rhombohedral Mg2O7Zn5 [R3m] by DFT (r2SCAN) => E_f -1.97 eV/atom
orthorhombic PbSe4Sr3 [Pmmm] by DFT-PBEsol => calculated minimum direct energy gap 1.984 eV